Calculated properties

formula	system	theory	remark	isotropic ¹¹⁵In HFCC [MHz]	¹¹⁵In HFCC (smallest-magnitude principal component) [MHz]	principal ¹¹⁵In hyperfine coupling constant of intermediate magnitude [MHz]	strongest principal hyperfine coupling to the indium-115 nucleus [MHz]
a-InGaZnO4 (cooling rate 3 K/ps)	In atom (neighbours O at 2.07, 2.10, 2.11, 2.14 and 2.23 Å; nearest metal Ga at 2.93 Å; 2.28 Å from the defect) at an O vacancy (charge +1; the missing O was bonded to 3 In; nearest metals In at 2.1 Å, In at 2.2 Å, In at 2.3 Å, Zn at 2.9 Å and Ga at 3.4 Å)	r²SCAN	not checked against measurements; a learned potential made the glass; this method's Ga and In couplings were 30 to 70% too small in two measured radicals; the isotropic part lacks core polarization; this form is never the stable one in HSE06	232	219	221	257